Computed values

| compound | space group | system | theory | calculated smallest direct gap [eV] |
|---|---|---|---|---|
| monoclinic CaPb₂Br₆ | No. 12 | two-dimensional structure, layer count 1 | DFT-HSE06 | 4.220 |